DFT results

Q: What does r2SCAN molecular dynamics give for the recoil ejection of Ti from the surface of initially bare TiN(100) with 1.4 O_N substitutions per nm² (kick along the outward normal to the Ti atom, which has 4 Ti-N and 1 Ti-O bonds to the surface and lies 0.20 Å below the highest atom, 0.71 nm² cell at 0 K, one trajectory after a recoil of 8.854 eV)?
A: The normal component of the Ti kinetic energy after 106.56 fs is 0.75 eV and the normal component of the Ti kinetic energy after 137.43 fs is 0.59 eV.